DFT results

Q: What does LDA give for PbZnS2 [P-6m2]?
A: The CBM effective mass is 0.23 m₀.